Calculated properties

Compound; Symmetry; Theory; Result
RbK5O3; C2/m; r2SCAN+rVV10; "4p-projected electron count per Rb site in the occupied bands 6.0; Rb 4p-band center vs. VBM (occupied states) -11.04 eV; 3p-projected electron count per K site in the occupied bands 6.0; K 3p-band center vs. VBM (occupied states) -13.47 eV; 2p-projected electron count per O site in the occupied bands 5.4; O 2p-band center vs. VBM (occupied states) -0.41 eV"
LaRhPdSn2; P2_1/m; r2SCAN; "hyperbolic bandwidth 0.00 eV; average imaginary part of the interband relative permittivity (800–2500 nm) 36"
LaPd2H3; Cc; r2SCAN + spin-orbit coupling; r2SCAN+SOC band gap 0.99 eV
Sr2Ca3Sb3; P6_3/mcm; r2SCAN+rVV10; "d ln M/d ln V -0.10; bulk modulus of elasticity 33.0 GPa"